First-principles data

hexagonal Mg$_{6}$PdPt (P$\bar{6}$m2) | r2SCAN | mass per unit volume 4.85 g/cm^3 | E$_{coh}$ per atom 3.00 eV/atom | total density of states (TDOS) at E$_{F}$ 0.467 per eV per atom